{"compound": "bare Pt(111) slab", "system": "reaction Hf(MeCp)2Me2 → Hf(MeCp)2Me* + Me* (Hf(MeCp)2Me2 = dimethylbis(methylcyclopentadienyl)hafnium), in-plane cell area 1.07 nm²", "method": "r2SCAN+rVV10", "remark": "its electronic state is in doubt", "atoms-in-molecules (AIM) charge of the reacting Pt atom at the transition state [e]": 0.03, "atoms-in-molecules (AIM) charge of the reacting Hf atom at the transition state [e]": 2.11, "atoms-in-molecules (AIM) charge of the reacting C atom at the transition state [e]": -0.23}